DFT results

HSE06 predicts that LiInGeO4 [Pnma] (carriers: electrons) has a smallest HSE06 direct gap between the first and second conduction bands near the band edge of 1.79 eV and a minimum vertical separation between the two lowest conduction bands near the CBM (HSE06, up to 5 eV) of 1.79 eV.
r2SCAN+U gives ZnNiGe₂O₆ [No. 146] a calculated E_g (direct) of 3.52 eV.
r2SCAN+rVV10 gives 2H-tungsten ditelluride a crystal density of 9.46 g cm⁻³ and an atomization energy per atom of 4.55 eV/atom. When WTe2 (orthorhombic, Pmn21) is measured, the density is 9.44 g/cm³.
r2SCAN gives MgZr₄C₅ [No. 87] (remark: the magnetic order is undecided) a largest site-resolved magnetic moment of 0.12 μB, a J_s of 0.03 T, a modulus of the electron spin polarization P(E_F) of 8 % and a min(E_non-FM) − E_FM of 2 meV per magnetic atom.
r2SCAN+U gives FeRh2O4 [I41/amd] a G of 52 GPa and a Young's modulus (Y) of 143 GPa.
r2SCAN gives Mn₄Fe₃Ga₂ [No. 2] a K_0 of 104 GPa.
r2SCAN gives HfB₂O₅ [No. 43] a net magnetization of 0.00 μB per atom.
r2SCAN+U predicts that AgNi₂TeO₆ [No. 1] has a K_0 of 154 GPa.
r2SCAN gives NaPd₃Pb₅ [No. 191] an ω_max(Γ) without LO-TO splitting of 199 cm⁻¹, a lowest optical phonon frequency of 13 cm⁻¹ and an in-phase vibration frequency of Na and its periodic replicas of 78 cm⁻¹.
rev-vdW-DF2 gives AgCl2 [I41/amd] a formation energy per atom of -0.46 eV/atom.
HSE06+D3 predicts that Ag₂ZnGeTe₄ [No. 156] has a net magnetization of 0.00 μB per atom.
HSE06 gives Tl₂PbVO₄ [No. 62] (remark: without scattering by spins) an a-axis lattice thermal conductivity at room temperature (BTE, HSE06) of 0.45 W/mK, a HSE06-BTE κ_l ∥ b at room temperature of 1.63 W/mK, a κ_L,c (300 K, BTE, HSE06) of 0.42 W/mK, a HSE06-BTE average κ_lat at room temperature with no isotope scattering of 0.84 W/mK and a κ_ph at room temperature along the most thermally conductive direction, from the BTE at the HSE06 level of 1.63 W/mK.
r2SCAN gives Ca₂TiNbO₆ [No. 14] a crystal density of 4.50 g cm⁻³, an E_hull (compound itself excluded from the hull) of 10 meV atom⁻¹, an atomization energy per atom of 6.51 eV/atom and a density of states at the Fermi level of 0.26 per eV per atom.
r2SCAN predicts that DyFe4Te4 [Cmmm] has a K_0 of 58 GPa.
r2SCAN+rVV10 gives HgCdAs4 [Pc] a crystal density of 6.28 g cm⁻³, an E_hull (compound itself excluded from the hull) of 40 meV atom⁻¹ and an atomization energy per atom of 2.41 eV/atom.
r2SCAN predicts that ZrTeO4 [C2/c] has a formation energy per atom of -2.22 eV/atom.
r2SCAN gives diamond (carbon) a crystal density of 3.54 g cm⁻³ and an atomization energy per atom of 7.50 eV/atom. As measured, it has a density of 3515 kg/m³ (diamond, CVD diamond) and a cohesive energy of 7.36 eV per atom (diamond, bulk 3D crystal).
r2SCAN predicts that CaAsPO₆ [No. 188] (temperature: 300) has a c-axis κ_lat at room temperature from first-principles Boltzmann transport (r²SCAN) of 9.43 W/mK.
r2SCAN predicts that Au₂In₃ [No. 194] has a K_0 of 77 GPa.
r2SCAN predicts that Sc2ReRu [Fm-3m] has a crystal density of 9.38 g cm⁻³, an E_hull (compound itself excluded from the hull) of 387 meV atom⁻¹, an atomization energy per atom of 5.58 eV/atom and a density of states at the Fermi level of 1.14 per eV per atom.
r2SCAN+rVV10 predicts that Tl2BaSnTe4 [I-42d] has a formation energy per atom of -0.74 eV/atom.
r2SCAN+U gives Li₂AgCu₃O₆ [No. 12] (temperature: 300) a c-axis lattice thermal conductivity at room temperature from the Boltzmann transport equation with r2SCAN+U of 2.42 W/mK.
derived from AMSET without the carriers' screening of phonons (r2SCAN's bands fitted to HSE06's, with spin-orbit coupling), and from the phonons' Boltzmann equation (r2SCAN+rVV10) gives zinc diarsenide [No. 92] (temperature: 300) an n-type zT_max at 600 K with κ_lat extrapolated from 300 K of 0.59.
r2SCAN+rVV10 predicts that Al₂SiAs₂Se₂ [No. 111] has a crystal density of 4.04 g cm⁻³, an E_hull (compound itself excluded from the hull) of 76 meV atom⁻¹ and an atomization energy per atom of 3.95 eV/atom.